{"formula": "rhombohedral HgGa4P4Se", "sg": "R3m", "xc": "PBEsol", "elastic constant C13 [GPa]": 42.02, "elastic constant C33 [GPa]": 166.4, "elastic constant C44 [GPa]": 32.49, "Poisson's ratio (Hill average)": 0.277, "longitudinal speed of sound in a polycrystal [km/s]": 4.983, "transverse speed of sound in a polycrystal [km/s]": 2.767}
{"formula": "tetragonal B4PAsSb2", "sg": "I-42m", "case": "neutral Sb-site vacancy (V_Sb), calculated in a cell of 32 atoms", "xc": "HSE06", "remark": "doubtful: the moment doesn't fit the electron count, so bands are partly filled on this k-mesh", "calculated gap between filled and empty levels [eV]": 0.000, "net spin moment of the cell [μB]": 1.5, "largest spin moment on one atom [μB]": 0.146}
{"formula": "α-plumbous oxide", "case": "Ru substitutional on Pb (Ru_Pb), 1/16 substitution", "xc": "HSE06", "calculated gap between filled and empty levels [eV]": 0.910, "net spin moment of the cell [μB]": 2}
{"formula": "tetragonal YFePdSi2(100)", "sg": "I-4m2", "case": "thickness t = 5.9 Å", "xc": "PBEsol", "remark": "doubtful", "mean distance to the nearest neighbour [Å]": 2.454, "distance between the film's outermost nuclei [Å]": 4.287, "shortest distance between two atoms [Å]": 2.295}
{"formula": "MoPd5Cu2", "sg": "Fmmm", "xc": "HSE06", "calculated band gap [eV]": 0.00}
{"formula": "trigonal Cu3AlGa2Te6", "sg": "P31m", "xc": "rev-vdW-DF2", "formation energy [eV per atom]": -0.18}
{"formula": "hexagonal Mg4IrPtAl2(11-20)", "sg": "P-6m2", "case": "thickness t = 10.8 Å", "xc": "r2SCAN", "surface energy [J/m²]": 1.40}
{"formula": "IrIn3", "sg": "Pnma", "case": "(010) surface, 12.5 Å film", "xc": "PBEsol", "work function [eV]": 3.96}
{"formula": "HfAu4Ga", "case": "(100) film, about 7 Å thick ({110} on the underlying tetragonal axes), with Pd for the outermost Au", "xc": "LDA", "work function [eV]": 4.50}
{"formula": "trigonal Rh2Pd", "sg": "P-3m1", "case": "Au substitutional on Pd (Au_Pd), 1/9 substitution", "xc": "LDA", "density of states within about 0.4 eV of the Fermi level [states/eV per atom]": 1.592}
{"formula": "cubic MgRhCuSn(110)", "sg": "F-43m", "case": "thickness t = 6.7 Å", "xc": "HSE06", "calculated band gap [eV]": 0.00}
{"formula": "ScS", "sg": "P63/mmc", "case": "(11-20) surface, 7.2 Å film", "xc": "PET-MAD-S 1.6 (machine-learned potential)", "surface energy [J/m²]": 1.21}
{"formula": "monoclinic Y8CoAgAu", "sg": "Cm", "xc": "WC", "volume [Å³ per atom]": 25.4}
{"formula": "tetragonal CsKCa2Sb2", "sg": "P4mm", "xc": "PET-OMat-S (machine-learned potential)", "volume [Å³ per atom]": 42.0}
{"formula": "monoclinic CoCu2(001)", "sg": "P2/m", "case": "thickness t = 18.5 Å", "xc": "HSEsol", "magnetic moment [μB per atom]": 0.68}
{"formula": "rhombohedral Ga3Al2N3P2", "sg": "R3m", "xc": "PBEsol", "calculated band gap [eV]": 0.00}
{"formula": "orthorhombic K3NbSe2Te2(110)", "sg": "Fmm2", "case": "thickness t = 8.1 Å", "xc": "optPBE-vdW", "ionization energy [eV]": 5.36}
{"formula": "Na6AsBi", "sg": "P-6m2", "case": "(11-20) surface, 5.2 Å film", "xc": "HSE06", "mean distance to the nearest neighbour [Å]": 2.966, "distance between the film's outermost nuclei [Å]": 3.276, "shortest distance between two atoms [Å]": 2.840}
{"formula": "triclinic InGaB2As4", "sg": "P1", "case": "neutral Ga antisite on the As site (Ga_As) (next to 3 B), relative to the pure elements, supercell of 32 atoms", "xc": "r2SCAN", "formation energy [eV]": 1.42}
{"formula": "tetragonal Hf2Ta4NbC7", "sg": "I4mm", "case": "B substitutional on C (B_C) (site 7 of 7), doped with 7.14% boron", "xc": "vdW-DF-cx", "density of states within about 0.4 eV of the Fermi level [states/eV per atom]": 0.290}
{"formula": "cubic Cu3AlTe4", "sg": "P-43m", "case": "Ga substitutional on Al (Ga_Al), 1/4 substitution", "xc": "r2SCAN", "density of states within about 0.4 eV of the Fermi level [states/eV per atom]": 0.493}
{"formula": "tetragonal Ti2IrCo2PtAl2", "sg": "P-4m2", "case": "Fe substitutional on Co (Fe_Co) (site 2 of 2), doped with 12.5% iron", "xc": "r2SCAN", "density of states within about 0.4 eV of the Fermi level [states/eV per atom]": 0.288, "spin polarisation near the Fermi level [%]": 92.99, "net spin moment of the cell [μB]": 11, "largest spin moment on one atom [μB]": 1.542}
{"formula": "cubic SrYPb6", "sg": "Fm-3m", "xc": "LDA", "volume [Å³ per atom]": 27.7}
{"formula": "MgYAu4Al2", "sg": "R-3m", "case": "neutral Mg vacancy, 32-atom cell, from the pure elements", "xc": "PET-MAD-S 1.6 (machine-learned potential)", "formation energy [eV]": 1.31}